triclinic Y₆SbP₂Se₃ (space group P-1), C dopant on a P site (C_P), 1 in 6 by HSE06 (remark: doubtful: it includes the strain energy of another functional's geometry) → substitutional energy 2.75 eV
BaHfAs2 (space group P63/mmc), neutral Hf interstitial, 32-atom cell by PBEsol → density of electronic states g(E) within roughly 0.4 eV on either side of the Fermi level 0.295 states/eV per atom
orthorhombic Cd₅SeTe₄ (space group Imm2) by PET-OMat-S (machine-learned potential) → G_VRH 13.87 GPa, E_VRH 36.85 GPa, Poisson's ratio (Voigt–Reuss–Hill average) 0.329, longitudinal acoustic velocity (polycrystalline average) 3.152 km s⁻¹, speed of sound (shear waves, polycrystal) 1.593 km s⁻¹, elastic-constant Debye temperature TD 162.6 K
hexagonal YbCu₂ (space group P6₃/mmc), neutral Cu-on-Yb antisite (Cu_Yb), 36-atom cell, Yb-rich by PET-OMat-S (machine-learned potential) → formation energy 1.00 eV
Pt2Ag (space group P-3m1), (11-20) surface, 12.4 Å film by optB88-vdW → density of electronic states g(E) within roughly 0.2 eV on either side of the Fermi level 1.142 states/eV per atom
A15 V₃Au, Ag dopant on a vanadium site (Ag_V), 1 in 24 by r2SCAN+SOC (remark: doubtful: it includes the strain energy of another functional's geometry) → substitutional energy 1.11 eV
Sr2Sb2Te (space group I4/mmm), (101) surface, 12.5 Å film by PBEsol (remark: doubtful) → density of electronic states g(E) within roughly 0.2 eV on either side of the Fermi level 0.116 states/eV per atom
La₃Pt₃P₂, (001) slab, about 8 Å thick (on the ordered crystal's own axes), with Ag for the outermost Pt by PBEsol → density of electronic states g(E) within roughly 0.2 eV on either side of the Fermi level 0.662 states/eV per atom
monoclinic Ti₅InBi₂ (space group C2/c), neutral Bi vacancy (V_Bi), 32-atom cell by LDA → density of electronic states g(E) within roughly 0.4 eV on either side of the Fermi level 1.147 states/eV per atom
cubic HfZrMoIr (space group F-43m), neutral Ir vacancy (V_Ir), 32-atom cell by r2SCAN → density of electronic states g(E) within roughly 0.4 eV on either side of the Fermi level 0.861 states/eV per atom
tetragonal ZrPt₅As (space group P4/mmm), neutral Zr vacancy (V_Zr), 28-atom cell by PBEsol → density of electronic states g(E) within roughly 0.4 eV on either side of the Fermi level 0.278 states/eV per atom
monoclinic ZrSnO₄ (0 0 1) surface (space group C2/c), 7.6 Å film by HISS → electron affinity 3.13 eV
tetragonal TiNiCu₂ (space group P4/nmm) by LDA (remark: doubtful: it includes the strain energy of another functional's geometry) → ΔHf -0.19 eV atom⁻¹
Pb6TeSe3Br4 (space group P1) by revTPSS (remark: doubtful: it includes the strain energy of another functional's geometry) → mixing energy relative to Pb₃Te₂Br₂ and Pb₃Se₂Br₂ in the C2/m structure 3.802 meV atom⁻¹
monoclinic In₂GaAl₅As₈ (space group Pm), Ge dopant on an Al site (Ge_Al) (site 5 of 5), 1 in 10 by PET-OMAD-S (machine-learned potential) → substitutional energy 1.02 eV
VMo, (001) film, about 12 Å thick ({100} on the underlying cubic axes), with Re for the outermost Mo by PBEsol → ⟨dNN⟩ 2.556 Å, thickness d from the bottommost to the topmost atom 10.13 Å, dNN between a substituted site and the rest of the film 2.493 Å
monoclinic LaScPd₁₀Ge₄ (space group C2/m) by PET-MAD-S 1.6 (machine-learned potential) → mean atomic volume 17.1 Å^3/atom
Y2ZnAl (space group Fm-3m), (110) surface, 10.0 Å film by vdW-DF-C09 → density of electronic states g(E) within roughly 0.2 eV on either side of the Fermi level 0.928 states/eV per atom
monoclinic NaCr₃O₈ (space group C2/m) by PBEsol → maximum site-projected spin moment 2.144 μ_B
monoclinic PtCu₂Al (space group C2/m) by PBEsol → density of electronic states g(E) within roughly 0.4 eV on either side of the Fermi level 0.310 states/eV per atom
hexagonal Ti₃PtC₂ (space group P6₃/mmc) by HLE17 → density of electronic states g(E) within roughly 0.4 eV on either side of the Fermi level 0.638 states/eV per atom
tetragonal AuHf (0 0 1) surface (space group P4/nmm), 6.3 Å film by r2SCAN → density of electronic states g(E) within roughly 0.2 eV on either side of the Fermi level 1.871 states/eV per atom
monoclinic WMo₃S₂Te₆ (space group Pm), Bi dopant on a Mo site (Bi_Mo) (site 3 of 3), 1 in 6 by optB88-vdW → density of electronic states g(E) within roughly 0.4 eV on either side of the Fermi level 0.378 states/eV per atom
CrGe2F6 (space group P-1), sheet, 1 layer by BEEF-vdW → ΔHf -2.27 eV atom⁻¹
Pt3S2Se2Te2 (space group C2/m) by PBEsol → ΔHf -0.38 eV atom⁻¹
tetragonal Ta₈Ru (space group I4/mmm) by HSE06 (remark: doubtful: it includes the strain energy of another functional's geometry) → ΔHf -0.19 eV atom⁻¹
monoclinic lanthanum sulfide (space group C2/m), neutral S vacancy (V_S) (site 2 of 2), 30-atom cell by HSE06 (remark: doubtful) → net spin magnetic moment per cell 1.993 μ_B
tetragonal zircon BiVO4 (space group I41/amd) by DD-r2SCANH → calculated largest energy gap near the Fermi level 4.171 eV, calculated energy gap between occupied and unoccupied states 4.171 eV
InAl7N8 (space group Pm), P substituting for N (site 2 of 8), 1 in 16 by r2SCAN → substitutional energy 3.25 eV
trigonal CsKNaP (space group P-3m1), neutral K vacancy (V_K), 32-atom cell by HSE06 → calculated largest energy gap near the Fermi level 0.848 eV, calculated energy gap between occupied and unoccupied states 0.000 eV, net spin magnetic moment per cell 1 μ_B, maximum site-projected spin moment 0.171 μ_B
monoclinic Al₄AsPSb₂ (space group P2/m) by PBEsol → mean atomic volume 19.9 Å^3/atom
monoclinic NaPb₂O₆I (space group P2₁/c), S dopant on an O site (S_O) (site 3 of 3), 1 in 24 by HSE06 → substitutional energy 2.38 eV